DFT results

Task: estimate the PBE result for Zn3CdSe4 (zinc cadmium selenide) in P-43m, #215.
Answer: bulk modulus 53 GPa

Q: What does SevenNet-l3i5 (machine-learned potential) give for Cu2InAlO4 in C2/m?
A: The bulk modulus is 148 GPa.

Task: estimate the SevenNet-0 (machine-learned potential) result for Sc2TaNbO8 in P2.
Answer: bulk modulus 165 GPa

Task: estimate the PBEsol result for GeIrNi3Si3 in Pm, #6.
Answer: bulk modulus 188 GPa

Task: estimate the PBEsol result for GaAl5N6 (gallium aluminum nitride) in P31m, #157.
Answer: bulk modulus 200 GPa

Task: estimate the SevenNet-0 (machine-learned potential) result for HfZrGe2O8 in P2.
Answer: bulk modulus 167 GPa

Q: What does GFN1-xTB (tight binding) give for AlAs3Ga3InP2 in Cm, #8?
A: The bulk modulus is 65 GPa.

Task: estimate the SevenNet-0+D3(BJ) (machine-learned potential) result for Ga2AlInO6 (gallium aluminum indium oxide) in R3, #146.
Answer: bulk modulus 193 GPa

Task: estimate the MACE-MPA-0 (machine-learned potential) result for O12Se4SnTi in P-1, #2.
Answer: bulk modulus 37 GPa

Task: estimate the MACE-MPA-0 (machine-learned potential) result for In2Al2GaAs5 (indium aluminum gallium arsenide) in C2, #5.
Answer: bulk modulus 63 GPa

Task: estimate the LDA result for zinc-blende cadmium sulphide in F-43m, #216.
Answer: bulk modulus 68 GPa
In experiments on CdS (greenockite, P63mc), the bulk modulus is 60.7 GPa (single crystal, 298 K, adiabatic, constant electric field).

Q: What does MACE-MPA-0 (machine-learned potential) give for L10 AgPd in P4/mmm, #123?
A: The bulk modulus is 106 GPa.

Task: estimate the PET-OMat-S (machine-learned potential) result for AsS2SeTl3 in Cm, #8.
Answer: bulk modulus 12 GPa

Q: What does PET-MAD-S 1.6+D3(BJ) (machine-learned potential) give for Rb5Ca2As3 (rubidium calcium arsenide) in I4/mmm, #139?
A: The bulk modulus is 22 GPa.

Q: What does PET-OMat-S (machine-learned potential) give for Co4SiV in Pmc2_1, #26?
A: The bulk modulus is 217 GPa.

Task: estimate the MACE-MPA-0 (machine-learned potential) result for Ba2ZrRuO6 (barium zirconium ruthenium oxide) in Fm-3m, #225.
Answer: bulk modulus 162 GPa

Task: estimate the MACE-MPA-0+D3(BJ) (machine-learned potential) result for Hf2SnSiO8 in I-4m2.
Answer: bulk modulus 206 GPa

Task: estimate the SevenNet-0+D3(BJ) (machine-learned potential) result for GeIn2O7Si in Imma, #74.
Answer: bulk modulus 218 GPa

Task: estimate the PBE result for MoWSi4 (molybdenum tungsten silicide) in P4/nmm, #129.
Answer: bulk modulus 212 GPa

Q: What does Stillinger-Weber (force field) give for Hg5Se2Te3 in C2, #5?
A: The bulk modulus is 46 GPa.

Task: estimate the MACE-MPA-0 (machine-learned potential) result for H2Zn4AsPO10 in P1.
Answer: bulk modulus 55 GPa

Q: What does PBEsol give for intermetallic WMoPt2 in Pmm2, #25?
A: The bulk modulus is 314 GPa.

Task: estimate the PET-MAD-S 1.6 (machine-learned potential) result for AsIn5P3Sb in R3m, #160.
Answer: bulk modulus 58 GPa

Task: estimate the PET-OMat-S (machine-learned potential) result for Al3AsGa3Sb5 in Cm, #8.
Answer: bulk modulus 48 GPa

Q: What does Stillinger-Weber (force field) give for Hg3Se2Te2Zn in Cm, #8?
A: The bulk modulus is 51 GPa.

Task: estimate the PBE result for Rb2NiO2 in I4/mmm.
Answer: bulk modulus 24 GPa

Q: What does PBEsol give for intermetallic Al3In in Pm-3m, #221?
A: The bulk modulus is 67 GPa.

Task: estimate the PET-OMAD-S+D3(BJ) (machine-learned potential) result for BiSb5Se3Te6 in Cm, #8.
Answer: bulk modulus 47 GPa

Q: What does PET-OMat-S (machine-learned potential) give for InGaScAl3N6 in Cm?
A: The bulk modulus is 161 GPa.

Task: estimate the PET-OMAD-S (machine-learned potential) result for AlAsIn4P4 in R3m, #160.
Answer: bulk modulus 64 GPa

Task: estimate the PET-MAD-S 1.6 (machine-learned potential) result for ScAl2In3N6 (scandium aluminum indium nitride) in C2/m, #12.
Answer: bulk modulus 217 GPa

Task: estimate the PBEsol result for Ca4O3Se in Pm-3m, #221.
Answer: bulk modulus 82 GPa